## perovskite-type SrTiO₃ in which barium replaces 3 of the strontium atoms in 4 formula units, lowest in energy of the configurations tested, no applied stress, space group Pm, referred to pseudocubic axes a ≤ b ≤ c
PBEsol results
remark: the same calculation in PBEsol on the r2SCAN+rVV10 structure missed its lab check; a lower form of the perovskite cell exists
optical relative permittivity parallel to a: 6.12
ion-clamped dielectric constant along b: 6.04
ε_∞ along c: 6.04

## cobalt disilicide (Fm3̄m), Na dissolved, chemical-potential range limited by precipitation of the pure elements or by vacancies forming spontaneously, without other compounds as competing phases
PBEsol on r²SCAN geometries results
remark: the same calculation in r2SCAN missed its lab check; this route is in doubt
activation energy for Si-vacancy-mediated diffusion at equilibrium under Co-rich conditions, referenced to the most stable site: 2.27 eV
equilibrium activation energy Q for diffusion via Si vacancies in the Si-rich limit, measured from its lowest-energy site: 3.82 eV

## bare Ru(0001), band of the scissor of NH2 bonded to N and Ru (one mode per cell) at the reacting site after the step N2H4 → NHNH2* + H* (N2H4 dissociates at a bond to H), 1.0 nm² cell
rev-vdW-DF2 results
remark: not checked against measurements; the product may have lower forms
surface-normal component of the infrared intensity per cell: 17 km/mol

## α-silicon nitride, silicon-site manganese (Mn_Si), Wyckoff position 6c, coordinated by 4 N at an average distance of 1.74 Å
r²SCAN with HSE06 band edges results
remark: such peaks were too low in GaN; this method missed its lab check on levels
vertical emission energy for radiative hole capture by the -2 state: 2.90 eV